First-principles data

With r2SCAN meta-GGA, we obtain for near-interface V_Si in a SiO2/Si0.75Ge0.25(001) stack (Si0.75Ge0.25 strained to Si) (3.3 Å into Si0.75Ge0.25 from interface no. 2, site having 1 Ge and 3 Si atoms as bonding partners) (remark: one site in one model; one charge is only metastable; the defect moves or rebonds away from this site; a nearby site is lower; a lower state of another sort isn't counted; the same calculation in HSE06 missed its lab check) a Fermi level position above the Si0.75Ge0.25 VBM where the stable charge state changes between 0 and -1 of -0.32 eV. Calculations on an extra hydrogen atom in an interstitial position near the boundary between HfO2/SiO2 and the (001) face of Si0.75Ge0.25 strained to match silicon (0.7 Å into the amorphous SiO2 from interface 4, the lower (001) face of Si0.75Ge0.25 against SiO2, bonded to 1 O at charge +1, bonded to 1 Si at charge -1) with HSE06 hybrid DFT (remark: one site in one model; one charge is only metastable; the defect moves or rebonds away from this site; not converged with the cell's size; its depth differs with its charge; this method missed its lab check) yield a Fermi level position above the Si0.75Ge0.25 VBM where the stable charge state changes between 0 and -1 of -0.87 eV, a trap depth below the Si0.75Ge0.25 conduction band edge, 0/-1 transition of 1.78 eV, a (0/-1) charge transition level above the a-HfO2 VBM of 2.64 eV, a trap level (0/-1) below E_C of a-HfO2 of 2.91 eV, a (0/-1) charge transition level above the a-SiO2 VBM of 3.22 eV and a trap level (0/-1) below E_C of a-SiO2 of 4.25 eV. With TASK, we obtain for a missing germanium atom near the interface of pseudomorphic Si0.75Ge0.25 on Si(001) (3.4 Å into Si0.75Ge0.25 from interface no. 1, site having 2 Ge and 2 Si atoms as bonding partners) (remark: one site in one model; one charge is only metastable; includes a wider rearrangement of the stack; the same calculation in HSE06 missed its lab check) a Fermi level position above the Si0.75Ge0.25 VBM where the stable charge state changes between +2 and 0 of -0.35 eV and a Fermi level position above the Si0.75Ge0.25 VBM where the stable charge state changes between +1 and 0 of -0.41 eV.